Calculated properties

1. GaSe (gallium(II) selenide), freestanding sheet: AM05 (remark: without LO-TO splitting) highest optical phonon frequency at Γ 305 1/cm
2. trigonal SnGe3Si8 in P3m1: MS2 (remark: doubtful: it includes the strain energy of another functional's geometry) formation energy from the elements 0.09 eV atom⁻¹
3. monoclinic PtPdNi2Si4 in Pm, biaxial ε_∥ = +2%, (010) plane: DFT (PBEsol) theoretical E_g 0.00 eV
4. monoclinic TiSiN2O in Cc, +0.5% strain applied along the [001] axis: HSEsol theoretical E_g 3.76 eV
5. Cu in Cmcm: DFT (PBE) DOS near E_F (about ±0.2 eV) 0.281 states/eV per atom, mean carrier speed at the Fermi energy 10.02 10⁵ m/s, energy difference ΔE with respect to the P63/mmc phase 134.4 meV per atom
6. orthorhombic Ba2YInSe5 in Cmc21, biaxial ε_∥ = +1%, (001) plane: DFT (r2SCAN) hole eff. mass (directional harmonic avg.) 0.614 m0, E(ε) − E(0) 1.046 meV per atom, avg. in-plane stress (+ = tension) 0.604 GPa
7. hexagonal SiC (silicon carbide) in P-6m2: DFT-LDA DOS near E_F (about ±0.2 eV) 0.081 states/eV per atom
8. cubic Pb2FeI6 in Fm-3m: SevenNet-l3i5 (machine-learned potential) mean atomic volume 32.9 Å^3/atom
9. BiAlO3 in R3m, -3% biaxial strain in the (0001) plane: PET-MAD-S 1.6 (machine-learned potential) E(ε) − E(0) 26.01 meV per atom, avg. in-plane stress (+ = tension) -13.33 GPa
10. trigonal Cd2HgSeTe2 in P3m1: DFT (r2SCAN) mean atomic volume 33.3 Å^3/atom
11. orthorhombic Na2VWO6 in Pnn2: PBE+U mean atomic volume 12.3 Å^3/atom
12. AgInI2, sheet, +1.6% uniaxial strain along a shortest lattice vector, other dimensions held: LAK (remark: doubtful: the k-points may have missed a band edge, or a crossing of bands) m_e* 0.54 m0
13. Rh2Cu3Al3 in P-6m2: DFT (PBE) formation energy from the elements -0.36 eV atom⁻¹
14. rhombohedral B6N5P in R32: rev-vdW-DF2 hole eff. mass (directional harmonic avg.) 0.464 m0
15. AsCl3 in R-3, at 1 GPa: GW (G₀W₀@PBE) theoretical E_g 5.42 eV
16. monoclinic SnGeSeTe in Pm: r2SCAN+rVV10 hole eff. mass (directional harmonic avg.) 0.405 m0
17. tetragonal Sr2FeVO6 in I4/m: PBE+U net spin moment 0.00 μ_B/atom
18. tetragonal Co4NiSi10 in I4/mmm, -3% biaxial strain parallel to (110), zero out-of-plane strain: DFT (PBEsol) DOS near E_F (about ±0.4 eV) 0.256 states/eV per atom, E(ε) − E(0) 31.93 meV per atom, avg. in-plane stress (+ = tension) -14.55 GPa
19. tetragonal Ni4GaAl3 in P4/mmm: DFT (PBEsol) DOS near E_F (about ±0.2 eV) 0.416 states/eV per atom
20. Mo2SeS3, freestanding sheet, under an in-plane biaxial strain of +1.6%: DFT (PBE) ionization potential 5.66 eV
21. tetragonal Sr3CuFe2O6 in P4/mmm: DFT (PBE) (remark: doubtful: it includes the strain energy of another functional's geometry) formation energy from the elements -1.85 eV atom⁻¹
22. hexagonal Zn4InGaO7 in P63/mmc, biaxial ε_∥ = +1.2%, (0001) plane: DFT (PBE) mean atomic volume 12.4 Å^3/atom
23. ZrTiSe4 in P2/m, -0.5% biaxial strain in the (100) plane: PBE+D3(BJ) longest Se–neighbour distance in the first coordination sphere 2.660 Å, out-of-plane strain normal to (100) 0.265 %
24. wurtzite aluminum nitride in P63mc, +2.4% strain applied along the [11-20] axis: HSE06@PBE theoretical E_g 5.35 eV; vs observed: unstrained AlN (2H, P63mc): band gap = 6.2 eV (direct)